Computed values

crystal; system; method; remark; energy change of the overall reaction per etched atom [eV]
fluorinated alpha-Al2O3(0001), 15.3 F/nm²; reaction Al* + 3 F* + C2H6(g) → Al vacancy + AlF2(C2H5)(g) + HF(g) at a top Al atom (originally bonded to 3 O and 3 F), surface unit cell of 1.37 nm²; ωB97M-V//r2SCAN+rVV10; r2SCAN+rVV10 missed its lab check on which materials etch; 6.46